Computed values

transition-state theory on rev-vdW-DF2//r²SCAN+rVV10 gives the etch step (*O)3SiF + HF(g) → (*O)2SiF2 + *OH (HF breaking the Si-O back bond, with a neighbouring group of the surface as the proton's relay) on (10-10) α-quartz SiO2 bearing 7.6 vicinal OH groups per nm² (1.31 nm² cell) (remark: r2SCAN+rVV10 missed its lab check on barriers) a common logarithm of the rate in s⁻¹ per empty site for crossing the barrier from the gas at 1 Torr and 25 °C of -16.6, a common logarithm of the rate in s⁻¹ per empty site for crossing the barrier from the gas at 1 Torr and 250 °C of -8.7, a common logarithm of the rate in s⁻¹ per empty site for crossing the barrier from the gas at 1 Torr and 600 °C of -4.5, a log10 of the rate constant in s⁻¹ for reaction from the adsorbed state at 25 °C of -16.6, a log10 of the rate constant in s⁻¹ for reaction from the adsorbed state at 250 °C of -4.3 and a log10 of the rate constant in s⁻¹ for reaction from the adsorbed state at 600 °C of 2.1.